DFT results

| Crystal | Symmetry | Case | Theory | Remark | E_form [eV] |
|---|---|---|---|---|---|
| intermetallic TaWMo2 | P4/mmm | W_{Mo}×, 32-atom supercell, elemental reference states | PBEsol | - | 0.10 |
| YNi11Si | C2/m | neutral Y-on-Ni antisite (next to 12 Ni, 1 Si and 1 Y), 26-atom cell, from the pure elements | LDA | doubtful: it includes the strain energy of another functional's geometry | -1.60 |
| intermetallic Pt3Pd3Zn | P63/m | Pt_{Zn}×, 28-atom supercell, elemental reference states | r²SCAN | - | 1.25 |
| MoVSe4 (molybdenum vanadium selenide) | Pmma | Se_{V}×, 24-atom supercell, elemental reference states | PET-OMat-S (machine-learned potential) | doubtful: it includes the strain energy of another functional's geometry | 4.10 |
| intermetallic Sc5Pd4Au | P4/mmm | V_{Pd}× (site 1 of 2), 40-atom supercell, elemental reference states | r²SCAN-L | doubtful: it includes the strain energy of another functional's geometry | 2.08 |
| intermetallic La2Pd4InAl3 | C222 | V_{Pd}× (site 2 of 3), 30-atom supercell, elemental reference states | HSE06 | doubtful: it includes the strain energy of another functional's geometry | 1.85 |
| Ga5AlN2As4 | P3m1 | Ga_{As}× (site 3 of 4), 48-atom supercell, elemental reference states | r²SCAN | doubtful | 1.50 |
| ordered GaP0.875As0.125 | P1 | V_{Ga}× (site 5 of 8), 32-atom supercell, elemental reference states | r²SCAN+D4 | doubtful: it includes the strain energy of another functional's geometry | 4.86 |
| SrPd2SnAs (strontium palladium tin arsenide) | P4/nmm | V_{As}×, 30-atom supercell, elemental reference states | r²SCAN+rVV10 | - | 1.23 |
| Pd7BiAs2 (palladium bismuth arsenide) | Fmmm | V_{Pd}× (10-fold site), 30-atom supercell, elemental reference states | r²SCAN+SOC | doubtful: it includes the strain energy of another functional's geometry | 0.77 |
| Ga3NP2 | I-4m2 | V_{P}×, 30-atom supercell, elemental reference states | r²SCAN | - | 2.60 |
| BaB6 (barium hexaboride) | Pm-3m | B_{i}×, B-rich environment, 28 atoms per supercell | HSE06 | doubtful: it includes the strain energy of another functional's geometry | 4.03 |
| Pt7Ge (platinum germanide) | Fm-3m | V_{Pt}× (next to 12 Pt), Pt-rich environment, 32 atoms per supercell | PET-MAD-S 1.6 (machine-learned potential) | - | 1.03 |
| In2GaP2As | Cm | neutral As-on-In antisite (next to 1 As and 3 P), 36-atom cell, from the pure elements | AM05 | doubtful: it includes the strain energy of another functional's geometry | 1.85 |
| NaTl3Br4 (sodium thallium bromide) | Cmmm | V_{Tl}× (site 1 of 2), 32-atom supercell, elemental reference states | MS1 | doubtful: it includes the strain energy of another functional's geometry | 1.58 |
| La2Ni4AgP3 (lanthanum nickel silver phosphide) | P-4m2 | Ag_{Ni}× (site 1 of 3), 30-atom supercell, elemental reference states | r²SCAN | - | 1.14 |
| ordered In0.875Al0.125Sb | P1 | V_{Sb}× (site 4 of 8), 32-atom supercell, elemental reference states | r²SCAN | doubtful | 2.97 |
| Ba5Al5P (barium aluminum phosphide) | P-6m2 | P_{Al}× (6-fold site), 44-atom supercell, elemental reference states | PBEsol | - | -0.43 |
| intermetallic CrAg8 | I4/mmm | V_{Ag}× (next to 10 Ag and 2 Cr), Cr-rich environment, 27 atoms per supercell | r²SCAN | - | 1.00 |
| GaAl2Sb3 (gallium aluminum antimonide) | P2 | Ga_{Sb}× (next to 3 Al and 1 Ga), 24-atom supercell, elemental reference states | optB88-vdW | doubtful: it includes the strain energy of another functional's geometry | 1.39 |
| Rh3Ge2 (rhodium germanide) | P-3m1 | V_{Rh}× (12-fold site), Ge-rich environment, 30 atoms per supercell | MACE-MPA-0 (machine-learned potential) | - | 0.47 |
| LaRhPdSi2 (lanthanum rhodium palladium silicide) | I-4m2 | Rh_{Si}×, 25-atom supercell, elemental reference states | r²SCAN | - | 0.74 |
| SbVO4 | I41md | neutral O vacancy (next to 1 Sb and 2 V), 24-atom cell, from the pure elements | PBEsol | - | 3.51 |
| In2CuMnS4 (indium copper manganese sulfide) | I-42m | V_{In}×, 32-atom supercell, elemental reference states | r²SCAN+rVV10 | - | -1.29 |